isolated slab with 8 metal-atom layers built from bulk P21/c HfO2 in the (011) orientation, 4 H2O adsorbed on each surface per 37 Å² cell by r²SCAN+rVV10 (remark: not checked against measurements; some molecules are loosely bound and turn easily; sensitive to the arrangement of H; the k-mesh can miss a band edge) → electron affinity measured from the bulk E_C to the mean of the two surface vacuum levels 0.68 eV
free-standing Hf0.5Zr0.5O2 slab (parent phase: tetragonal P42/nmc, orientation: (110), cation layers: 6), alternating Hf/Zr planes, coverage of 1 O_ads (peroxo) per 26 Å² per side, indexed to a 3.6 × 3.6 × 5.2 Å cell by r²SCAN+rVV10 (remark: not checked against measurements; it may have no barrier to the lower form; only metastable; the k-mesh can miss a band edge) → EA (bulk band edge, higher-vacuum-level surface) 3.19 eV, depth of the bulk conduction band minimum below vacuum on the lower-vacuum-level side 3.11 eV
Pca2_1 ZrO2 (011) slab in vacuum (12 cation layers), [001] polar axis, 1×2 in-plane supercell, 1 extra O²⁻ on the positive surface and 1 missing from the negative surface per 76 Å² by r²SCAN+rVV10 (remark: not checked against measurements; the k-mesh can miss a band edge) → χ (bulk CBM, P⁺ surface) 1.88 eV, electron affinity of the P− face measured from the bulk E_C 1.97 eV
free-standing slab model of the anatase (I41/amd) TiO2 (100) surface containing 8 cation layers, double-sided adsorption, 4 HF per side per (2×1) cell of 72 Å² by one-shot HSE06 on r²SCAN+rVV10 orbitals and geometries (remark: not checked against measurements; sensitive to the arrangement of H; one-shot gaps come out too wide in this compound; the k-mesh can miss a band edge) → electron affinity measured from the bulk E_C to the mean of the two surface vacuum levels 4.67 eV